1. hcp Ru(0001) / 4 atomic planes of CsCl-type RuAl(110) / hcp Ru(0001) junction, listed from the bottom up, matched at 15:8:15 surface cells, strained by up to 2.6%, close-packed rows parallel: DFT-r2SCAN (remark: this method missed its lab check; an idealized interface; it has moments that may be an artifact) work of adhesion (between the RuAl and the upper Ru) 4.67 J/m²
2. Ge(100)-(2×1), with one Cl on each dimer atom, etch step (*Ge)2(*GeCl)GeCl + Cl2(g) → (*Ge)2GeCl2 + *GeCl2 (Cl2 breaking the Ge-Ge dimer bond), 1.28 nm² cell: r²SCAN+rVV10 (remark: not checked against measurements) adsorption energy before reaction (negative if bound) -0.18 eV, reaction energy (from the separated reactants to the product) -1.74 eV